rev-vdW-DF2 run on hydroxylated α-cristobalite SiO₂(101) (single silanols, 4.9 OH/nm²), band of the C-C stretch of CH bonded to two C and Zr (the lower in wavenumber of 2 such; one mode per cell) at the reacting site after the step O-SiMe3* + ZrCp(NMe2)3 → O-Zr(C5H5)(NMe2)2* + SiMe3(NMe2) (earlier: SiMe3(NMe2) binds at O-H and loses NMe2 as HNMe2), 1.6 nm² supercell (remark: such values missed their lab check in r2SCAN+rVV10; the product may have lower forms) finished: harmonic wavenumber = 1125 cm-1